Compound, Symmetry, System, Theory, Result
thallium uranate, "Cmce, orthorhombic", -, HSE06, theoretical lowest direct bandgap 3.51 eV
LiAgF6 (lithium silver fluoride), "P-31c, trigonal", -, a fit to the RPA's screening (on r²SCAN's bands), inverse screening length 1.30 Å⁻¹
NaMg4V3O12 (sodium magnesium vanadium oxide), "I-42d, tetragonal", -, "the study of doping limits (r²SCAN, against HSE06's band edges)", depth of the n-type pinning level below the bottom of the conduction band 0.42 eV; p-type Fermi level limit above Ev 1.58 eV
sodium disilicate, "P21/c, monoclinic", neutral Si vacancy (V_Si), r²SCAN, ΔM_tot per vacancy 0.00 μB